Calculated properties

[r2SCAN on HSE06 geometries] diamond cubic Si, Ge-C pair (Ge_Si–C_i), charge -1, spin 1/2, about Cs symmetry, nucleus: Si with 1 C at 1.76 Å and 2 Si at 2.28 Å, with the most spin: site spin magnetisation (Voronoi-cell integration) = 0.380 electrons
[PBEsol on HSE06 geometries] monoclinic HfO2 in P21/c, interstitial Co, charge +3, spin 1, about Ci symmetry, nucleus: Hf with 7 O at 2.01 to 2.30 Å, 4.72 Å from the atom with the most spin, mean of 2 alike (remark: another electronic state than HSE06's): site spin magnetisation (Voronoi-cell integration) = 0.004 electrons
[DFT-HSE06] wurtzite GaN in P6_3mc, F interstitial defect, charge 0, spin 1/2, about Cs symmetry, nucleus: Ga with 4 N at 1.93 to 1.95 Å, 4.1 Å from the atom with the most spin, mean of 2 alike (remark: this charge is never the stable one): site spin magnetisation (Voronoi-cell integration) = 0.002 electrons, l = 1 component of the spin population in the atom's PAW sphere = 0.001 electrons, atomic d spin population ρd (PAW sphere) = 0.001 electrons
[r2SCAN on HSE06 geometries] α-quartz SiO2, As-F pair (As_Si–F_O), charge -1, spin 1/2, about C1 symmetry, nucleus: O with 1 Si at 1.58 Å and 1 As at 2.04 Å, 2.04 Å from the atom with the most spin (remark: this charge is never the stable one): site spin magnetisation (Voronoi-cell integration) = 0.074 electrons